[DFT-r2SCAN] CaBe4SiP2 (space group R-3m), (0001) facet: specific surface energy = 0.6 J m-2
[DFT-r2SCAN] Lu3MgZrN5 (space group Cm), (101) facet: specific surface energy = 1.3 J m-2